Calculations on the La-Mg-Ag compound La2Mg3Ag2 [C2/m, no. 12] with DFT-r2SCAN yield a ΔHf of -0.2 eV per atom.

With DFT-r2SCAN, we obtain for ZrNb2Fe9 [R-3m] a net spin moment of 1.5 Bohr magnetons per atom.

With DFT-r2SCAN, we obtain for AgLi2O4P [I-42m, no. 121] a me* in the ab plane of 0.46 m₀ and an electron effective mass me* along the c direction of 0.55 m₀.

Calculations on La8CoNiRh2 [Cmmm] with DFT-r2SCAN yield a La 5d orbital occupancy per atom of 2.1, an occupied La 5d band centre relative to EF of -1.72 eV, a La 4f orbital occupancy per atom of 0.2, an occupied La 4f band centre relative to EF of -1.88 eV, a Co 3d orbital occupancy per atom of 7.9 and an occupied Co 3d band centre relative to EF of -1.79 eV.